wurtzite gallium nitride (space group #186), pair made of an arsenic-for-nitrogen substitution and an interstitial hydrogen atom, charge 0, spin 1/2, about Cs symmetry, nucleus: Ga with 1 H at 1.82 Å and 3 N at 1.96 to 1.97 Å, with the most spin by r2SCAN on HSE06 geometries (remark: this charge is never the stable one; the isotropic part lacks core polarization; in a test radical the isotropic part was over 25% off the all-electron value) → isotropic ⁶⁹Ga hyperfine coupling a 2322 MHz, axial ⁶⁹Ga hyperfine coupling b (A∥ = a + 2b) 96.1 MHz